* trigonal VMo3S2Se6 in P3m1, trigonal: rVV10 density of states within about 0.4 eV of the Fermi level 0.142 states/eV per atom, spin polarisation near the Fermi level -25.41 %, shear modulus (Hill average) 29.43 GPa, Young's modulus (Hill average) 73.84 GPa, elastic constant C11 163.0 GPa, elastic constant C12 45.37 GPa
* ZnHfF6 in R-3, on the lattice of ZnTiF6: r²SCAN+D3(BJ) calculated smallest direct gap 7.398 eV
* rhombohedral CdCN2 in R-3m, rhombohedral, [11-20], [1-100] shear strain component = +1.2%: HSE06 (remark: without LO-TO splitting) top optical phonon 2058 cm⁻¹
* Ta3MoAl2C2 in P3m1: PBEsol density of states within about 0.2 eV of the Fermi level 0.348 states/eV per atom, shear modulus (Hill average) 129.4 GPa, Young's modulus (Hill average) 320.1 GPa, elastic constant C11 356.2 GPa, elastic constant C12 106.3 GPa, elastic constant C13 143.2 GPa
* trigonal Ta2MoWC2 in P3m1, trigonal: MACE-MPA-0 (machine-learned potential) lowest optical phonon at the zone centre (negative if imaginary) 54.66 cm⁻¹
* monoclinic AuSn in P2_1/m, monoclinic: LDA (VWN) density of states within about 0.2 eV of the Fermi level 0.411 states/eV per atom, mean Fermi velocity 10.10 10⁵ m/s
* monoclinic InGa2BAsP3 in Cm, monoclinic: HSEsol+SOC volume 19.3 Å³ per atom
* tetragonal TaNbAgNi in P4mm, tetragonal: HSE06 density of states within about 0.2 eV of the Fermi level 0.517 states/eV per atom, mean Fermi velocity 3.621 10⁵ m/s
* trigonal In3Ga3P5As in P3m1, trigonal: r2SCAN hole mass (harmonic mean over directions) 0.223 m_e
* trigonal LaScCu2O4 in P-3m1, trigonal, lattice parameters set to YScCu2O4 values: HISS+SOC calculated band gap 3.95 eV
* rhombohedral Ba2LaTaSe6 in R-3, rhombohedral: vdW-DF2 lowest optical phonon at the zone centre (negative if imaginary) 12.95 cm⁻¹
* rhombohedral WSTe in R3m, rhombohedral, (0001)-plane biaxial strain: +1%: rev-vdW-DF2 volume 22.5 Å³ per atom
* tetragonal Y2AgSn in P4/mmm, tetragonal: PBEsol resistivity times mean free path, ρλ (mean over directions) 14.63 10⁻¹⁶ Ω m², resistivity times mean free path, ρλ (in the basal plane) 13.28 10⁻¹⁶ Ω m², resistivity times mean free path, ρλ (along c) 18.37 10⁻¹⁶ Ω m², Poisson's ratio (Hill average) 0.344, longitudinal speed of sound in a polycrystal 3.900 km/s, transverse speed of sound in a polycrystal 1.900 km/s
* TaB in Cmcm, +4.5% shear strain between [100] and [010]: PBEsol (remark: without LO-TO splitting) top optical phonon 609 cm⁻¹
* tetragonal In2GaAsSb2 in P-4m2, tetragonal, under an applied pressure of 4 GPa: PET-MAD-S 1.6 (machine-learned potential) volume 28.6 Å³ per atom
* orthorhombic HfNb2WP4 in Pmm2, orthorhombic: PET-OMat-S (machine-learned potential) lowest optical phonon at the zone centre (negative if imaginary) 75.03 cm⁻¹